Simulation summary

With r2SCAN+rVV10, we obtain for C13H10BrN3O2 [No. 2] an electron effective mass m* along a direction tilted 7° from the reciprocal axis a* of 3.5 m0 and an electron effective mass at 8° from the b axis of 7.7 m0. Calculations on K2TiGeS5 [No. 36] with r2SCAN+rVV10 yield an electron m* (∥ a) of 0.74 m0, an electron mass parallel to the c-axis of 13 m0 and a b-axis electron effective mass of 43 m0. With r2SCAN meta-GGA, we obtain for h-BN-type MgO an ab-plane effective electron mass of 0.37 m0 and an electron mass parallel to the c-axis of 0.42 m0. With r2SCAN+rVV10, we obtain for Tl2MgSnSe4 [No. 121] an ab-plane effective electron mass of 0.40 m0 and an electron mass parallel to the c-axis of 0.42 m0. With r2SCAN meta-GGA, we obtain for BaAg2CrS4 [No. 23] a b-axis electron effective mass of 1.6 m0, an electron m* (∥ a) of 3.0 m0 and an electron mass parallel to the c-axis of 4.6 m0. Calculations on Rb6SnCl8 [R-3] with r2SCAN+rVV10 yield an ab-plane effective electron mass of 2.4 m0 and an electron mass parallel to the c-axis of 4.0 m0. Calculations on Ag7VF12 [R-3] with r2SCAN meta-GGA yield an ab-plane effective electron mass of 11 m0 and an electron mass parallel to the c-axis of 32 m0. Calculations on YAlO3 [No. 63] with r2SCAN meta-GGA yield a b-axis electron effective mass of 0.44 m0, an electron m* (∥ a) of 0.44 m0 and an electron mass parallel to the c-axis of 0.48 m0. Calculations on AgScS2 [No. 12] with r2SCAN meta-GGA yield an effective mass of electrons at an angle of 23° to the normal of the ab plane of 0.53 m0, a b-axis electron effective mass of 0.76 m0 and a me* along [10−1] of 1.0 m0. Calculations on ZnSc2(SeO3)4 [No. 7] with r2SCAN meta-GGA yield an effective mass of electrons at an angle of 17° to the normal of the ab plane of 4.0 m0, an effective mass mn* for electrons 17° away from the a axis of 5.8 m0 and a b-axis electron effective mass of 10 m0. Calculations on KPdF5 [No. 15] with r2SCAN meta-GGA yield an electron effective mass m* along a direction tilted 10° from the reciprocal axis a* of 0.90 m0, an effective mass of electrons at an angle of 10° to the crystallographic c axis of 29 m0 and a b-axis electron effective mass of 34 m0. Calculations on 6H-Ba3ZnSb2O9 with r2SCAN meta-GGA yield an ab-plane effective electron mass of 0.33 m0 and an electron mass parallel to the c-axis of 0.34 m0. Calculations on NaYMgCl6 [P-31c] with r2SCAN+rVV10 yield an ab-plane effective electron mass of 2.0 m0 and an electron mass parallel to the c-axis of 23 m0. With r2SCAN+rVV10, we obtain for RuOBrCl [No. 44] a b-axis electron effective mass of 0.17 m0 and an electron m* (∥ a) of 7.7 m0. Calculations on CsNaNpBr6 [No. 163] with r2SCAN+rVV10 yield an ab-plane effective electron mass of 42 m0 and an electron mass parallel to the c-axis of 42 m0. With r2SCAN meta-GGA, we obtain for HfO2 [Pca21] an electron mass parallel to the c-axis of 1.4 m0, a b-axis electron effective mass of 3.1 m0 and an electron m* (∥ a) of 3.1 m0. With r2SCAN+rVV10, we obtain for Ba(OH)2·H2O [No. 26] an electron mass parallel to the c-axis of 0.45 m0, a b-axis electron effective mass of 0.49 m0 and an electron m* (∥ a) of 0.57 m0. With r2SCAN meta-GGA, we obtain for PbSO3 [No. 62] a b-axis electron effective mass of 0.82 m0, an electron mass parallel to the c-axis of 1.1 m0 and an electron m* (∥ a) of 1.7 m0. With r2SCAN+rVV10, we obtain for K2ThBr4Cl2 [No. 12] a b-axis electron effective mass of 47 m0. With r2SCAN+rVV10, we obtain for Tl2GeBrCl3 [No. 107] an ab-plane effective electron mass of 0.21 m0 and an electron mass parallel to the c-axis of 17 m0. With r2SCAN+rVV10, we obtain for ordered BaTe0.5S0.5 [No. 160] an ab-plane effective electron mass of 0.54 m0 and an electron mass parallel to the c-axis of 0.60 m0. With r2SCAN meta-GGA, we obtain for BaPuO4 [No. 57] a b-axis electron effective mass of 2.9 m0 and an electron mass parallel to the c-axis of 6.2 m0. Calculations on La2CuFeO6 [No. 148] with r2SCAN+U yield an ab-plane effective electron mass of 1.6 m0 and an electron mass parallel to the c-axis of 1.2 m0. With r2SCAN meta-GGA, we obtain for LaBi2O4I [No. 123] an ab-plane effective electron mass of 0.19 m0 and an electron mass parallel to the c-axis of 0.61 m0. Calculations on Li2CaPaSe4 [No. 119] with r2SCAN meta-GGA yield an ab-plane effective electron mass of 0.70 m0 and an electron mass parallel to the c-axis of 3.5 m0. Calculations on CsTlNbBr6 [No. 15] with r2SCAN+rVV10 yield an electron effective mass m* along a direction tilted 6° from the reciprocal axis a* of 3.7 m0, an effective mass of electrons at an angle of 6° to the crystallographic c axis of 9.7 m0 and a b-axis electron effective mass of 11 m0. Calculations on Mg3MnBr8 [No. 166] with r2SCAN+U+rVV10 yield an ab-plane effective electron mass of 3.1 m0 and an electron mass parallel to the c-axis of 29 m0. With r2SCAN+rVV10, we obtain for C8H10O4 [No. 2] an electron effective mass at 7° from the b axis of 1.9 m0, an electron effective mass m* along a direction tilted 20° from the reciprocal axis a* of 5.9 m0 and an effective mass of electrons at an angle of 9° to the normal of the ab plane of 17 m0. With r2SCAN meta-GGA, we obtain for Hf(CN2)2 [No. 60] an electron m* (∥ a) of 0.61 m0, a b-axis electron effective mass of 1.8 m0 and an electron mass parallel to the c-axis of 2.5 m0. Calculations on Hg2VF8 [No. 12] with r2SCAN+U yield an effective mass mn* for electrons 11° away from the a axis of 5.5 m0, an effective mass of electrons at an angle of 11° to the normal of the ab plane of 10 m0 and a b-axis electron effective mass of 17 m0. With r2SCAN+rVV10, we obtain for TbAg(C2O4)(SO4)·H2O [No. 12] a b-axis electron effective mass of 6.6 m0 and an electron mass parallel to the c-axis of 6.9 m0. Calculations on HfAs2O7 [No. 15] with r2SCAN meta-GGA yield an electron effective mass at 9° from [10−1] of 0.45 m0, an electron effective mass at 9° from [101] of 0.58 m0 and a b-axis electron effective mass of 0.65 m0.